DFT results

formula  symmetry  system  theory  remark  result
BaMnGe  P4/nmm  at 1 GPa  PBEsol  -  change in volume -3.669 %
Sn2AsSe  R-3m  on the lattice of Sn2AsTe  PBEsol  -  density of states within about 0.2 eV of the Fermi level 0.621 states/eV per atom
AlGa3N4  P-43m  -  LDA  doubtful: it includes the strain energy of another functional's geometry  energy of mixing from AlN and GaN in the F-43m structure 1.042 meV/atom
SnGeSeTe  P21/m  -  LDA  without LO-TO splitting  top optical phonon 202 cm-1
Ca3MgPAsI2  Pm  -  LDA  -  energy of mixing from Ca4PAsI2 and Mg4PAsI2 in the P2/m structure -15.26 meV/atom
ordered W0.5Mo0.5  #65  -  PBEsol  -  energy of formation 0.00 eV/atom
Al4S4BrClI2  #1  -  rVV10  -  computed band gap 1.74 eV
Ag2CuSbSe4  #82  -  r2SCAN+D3(BJ)  -  energy of formation -0.15 eV/atom
lithium oxide  #225  +3% uniaxial deformation along [111]  PET-OMat-S (machine-learned potential)  -  energy relative to the unstrained cell 3.096 meV/atom; uniaxial stress, positive in tension 3.847 GPa
PbSn4Se5  R-3m  -  PBEsol  -  lowest optical phonon at the zone centre (negative if imaginary) 35.41 cm⁻¹
ScZrRhCu  #216  pressurized to 12 GPa  HSE06  -  volume 16.0 Å³/atom
MgY2Sc  #123  -  r²SCAN  -  density of states within about 0.2 eV of the Fermi level 1.536 states/eV per atom; mean Fermi velocity 1.663 10⁵ m/s; Drude plasma energy (mean over directions) 2.625 eV; Drude plasma energy (in the basal plane) 2.833 eV; Drude plasma energy (along c) 2.148 eV; resistivity times mean free path, ρλ (mean over directions) 15.63 10⁻¹⁶ Ω m²